1. Cl-substituted a-Al2O3 (initially bare, 2.7 O nm⁻² replaced, 2 Cl for each), surface unit cell of 1.11 nm²: r2SCAN+rVV10 (remark: a rebuilt layer, which a real surface needn't reach; from a provisional projection; one patch of a glass that a learned potential made) mean Cl-Al ICOHP (added Cl bonded to 1 Al) -7.33 eV, mean Cl-Al bond order ICOBI (added Cl bonded to 1 Al) 0.85